First-principles data

crystal & space group & system & method & result & experimental value \\
\hline
Ba2ZrTiO6 & P4/mmm & - & PBE & unit cell dimension a 4.153 Å; c-axis lattice parameter 8.235 Å; volumetric mass density 5.960 g/cm³; mean nearest-neighbour distance 2.200 Å & - \\
hexagonal zinc(II) sulfide & - & uniaxial strain ε = -2.4% along [11-20] & PBEsol & unit cell dimension a 3.788 Å; c-axis lattice parameter 6.239 Å; volumetric mass density 4.246 g/cm³; mean nearest-neighbour distance 2.309 Å; smallest first-neighbour distance of sulfur 2.309 Å; largest S–ligand distance in the first coordination shell 2.320 Å & unstrained ZnS (wurtzite 2H, P63mc): density = 4.09 g/cm³ (X-ray density); unstrained ZnS (wurtzite, P63mc): a = 3.822, c = 6.26 Å (300 K) \\
copper(II) oxide & No. 129 & - & rev-vdW-DF2 & unit cell dimension a 3.840 Å; c-axis lattice parameter 3.208 Å; volumetric mass density 5.587 g/cm³; mean nearest-neighbour distance 1.946 Å; smallest separation between any copper atom and another atom 1.946 Å & CuO (C2/c): density = 6.4 g/cm³ (293 to 298 K) \\
SnHf3Se2S6 & - & freestanding sheet & PBEsol & unit cell dimension a 7.329 Å; lattice constant b 12.66 Å; mean nearest-neighbour distance 2.564 Å; vertical distance between the top and bottom atoms 3.285 Å; smallest first-neighbour distance of hafnium 2.533 Å; largest Hf–ligand distance in the first coordination shell 2.674 Å & - \\
zincblende cuprous bromide & - & - & PBEsol & unit cell dimension a 5.611 Å; volumetric mass density 5.393 g/cm³; mean nearest-neighbour distance 2.430 Å & a = 5.691 Å (zincblende), density = 5.1 g/cm³ \\
Tl2Ga2SbBi3 & No. 6 & - & PBEsol & unit cell dimension a 4.440 Å; lattice constant b 4.432 Å; c-axis lattice parameter 11.33 Å; volumetric mass density 9.700 g/cm³; mean nearest-neighbour distance 2.978 Å; interaxial angle β in the conventional cell 95.10 ° & - \\
ordered Hf0.5Ti0.5O2 & No. 13 & (001) biaxial strain, ε = -0.8% & PBE & unit cell dimension a 4.747 Å; lattice constant b 5.576 Å; c-axis lattice parameter 5.114 Å; volumetric mass density 7.133 g/cm³; mean nearest-neighbour distance 1.938 Å; smallest first-neighbour distance of hafnium 2.036 Å & unstrained Hf0.5Ti0.5O2 (Pbcn): density = 7.21 g/cm³ \\
ScKSTe & No. 160 & uniaxial strain ε = -1.5% along [11-20] & PBE & unit cell dimension a 4.051 Å; c-axis lattice parameter 23.52 Å; volumetric mass density 3.667 g/cm³; mean nearest-neighbour distance 2.857 Å; smallest first-neighbour distance of sulfur 2.654 Å; largest S–ligand distance in the first coordination shell 2.682 Å & - \\
AlIn2ScO6 & No. 146 & - & PBEsol & unit cell dimension a 5.280 Å; c-axis lattice parameter 14.06 Å; volumetric mass density 5.835 g/cm³; mean nearest-neighbour distance 1.987 Å & - \\
ordered W0.5Mo0.5N & No. 25 & - & PBE & unit cell dimension a 2.868 Å; lattice constant b 2.877 Å; c-axis lattice parameter 4.980 Å; volumetric mass density 12.44 g/cm³; mean nearest-neighbour distance 2.176 Å; smallest first-neighbour distance of nitrogen 2.158 Å & - \\
Ni3PtSi4 & No. 26 & - & PBE & unit cell dimension a 3.390 Å; lattice constant b 11.50 Å; c-axis lattice parameter 5.332 Å; volumetric mass density 7.726 g/cm³; mean nearest-neighbour distance 2.318 Å; smallest first-neighbour distance of nickel 2.288 Å & - \\
PdPt & No. 141 & - & PBE & unit cell dimension a 3.969 Å; c-axis lattice parameter 7.822 Å; volumetric mass density 16.26 g/cm³; mean nearest-neighbour distance 2.786 Å; smallest first-neighbour distance of platinum 2.786 Å; largest Pt–ligand distance in the first coordination shell 2.806 Å & - \\
CdMg2PI2Cl & No. 123 & uniaxial strain ε = -2% along [001] & PBE & unit cell dimension a 5.704 Å; c-axis lattice parameter 5.733 Å; volumetric mass density 4.284 g/cm³; mean nearest-neighbour distance 2.852 Å; smallest first-neighbour distance of chlorine 2.852 Å; largest Cl–ligand distance in the first coordination shell 2.852 Å & - \\
WMo & Ama2 & +3.6% biaxial strain in the (010) plane & PBEsol & unit cell dimension a 5.179 Å; lattice constant b 6.875 Å; c-axis lattice parameter 7.359 Å; volumetric mass density 14.18 g/cm³; mean nearest-neighbour distance 2.587 Å; smallest first-neighbour distance of molybdenum 2.515 Å & - \\
CrWO6 & No. 4 & - & PBEsol & unit cell dimension a 3.921 Å; lattice constant b 7.528 Å; c-axis lattice parameter 7.021 Å; volumetric mass density 5.318 g/cm³; mean nearest-neighbour distance 1.714 Å; interaxial angle β in the conventional cell 90.01 ° & - \\
Ga3InTeSe3 & No. 156 & (0001) biaxial strain, ε = -0.75% & PBE+D3(BJ) & unit cell dimension a 3.883 Å; c-axis lattice parameter 16.40 Å; volumetric mass density 5.338 g/cm³; mean nearest-neighbour distance 2.538 Å; smallest first-neighbour distance of tellurium 2.627 Å; largest Te–ligand distance in the first coordination shell 2.627 Å & - \\
ZrGe2SiO8 & C2 & C2 order with 100% unlike pairs & PBEsol & unit cell dimension a 7.389 Å; lattice constant b 7.338 Å; c-axis lattice parameter 7.456 Å; volumetric mass density 3.225 g/cm³; mean nearest-neighbour distance 1.714 Å & - \\
W3V2Ta & No. 65 & uniaxial strain ε = +1.5% along [100] & LDA & unit cell dimension a 3.147 Å; lattice constant b 4.424 Å; c-axis lattice parameter 12.82 Å; volumetric mass density 15.52 g/cm³; mean nearest-neighbour distance 2.613 Å; smallest first-neighbour distance of vanadium 2.592 Å & - \\
ordered Hf0.25Zr0.75O2 & No. 115 & (001) biaxial strain, ε = -1.5% & PBE & unit cell dimension a 3.562 Å; c-axis lattice parameter 10.62 Å; volumetric mass density 7.150 g/cm³; mean nearest-neighbour distance 2.061 Å; smallest first-neighbour distance of oxygen 2.058 Å; largest O–ligand distance in the first coordination shell 2.064 Å & - \\
SnPt2Te6 & No. 164 & uniaxial strain ε = -3% along [1-100] & PBE+D3(BJ) & unit cell dimension a 4.011 Å; c-axis lattice parameter 16.33 Å; volumetric mass density 9.111 g/cm³; mean nearest-neighbour distance 2.782 Å; smallest first-neighbour distance of tin 2.986 Å; largest Sn–ligand distance in the first coordination shell 2.995 Å & - \\
SnWS4 & No. 74 & uniaxial strain ε = +1% along [010] & r2SCAN & unit cell dimension a 6.768 Å; lattice constant b 7.685 Å; c-axis lattice parameter 10.62 Å; volumetric mass density 5.178 g/cm³; mean nearest-neighbour distance 2.435 Å; smallest first-neighbour distance of tin 2.620 Å & - \\
HfTe2 & - & sheet & LDA & unit cell dimension a 3.843 Å; mean nearest-neighbour distance 2.841 Å; vertical distance between the top and bottom atoms 3.549 Å & - \\
MnFeNi & Cm & -1.5% uniaxial strain along [010] & PBE & unit cell dimension a 4.349 Å; lattice constant b 2.464 Å; c-axis lattice parameter 6.108 Å; volumetric mass density 8.602 g/cm³; mean nearest-neighbour distance 2.438 Å; smallest first-neighbour distance of iron 2.426 Å & - \\
BaCaMg4P4 & P2/m & +1% biaxial strain in the (100) plane & r2SCAN & unit cell dimension a 7.266 Å; lattice constant b 4.339 Å; c-axis lattice parameter 7.529 Å; volumetric mass density 2.788 g/cm³; mean nearest-neighbour distance 2.696 Å; smallest first-neighbour distance of barium 3.195 Å & - \\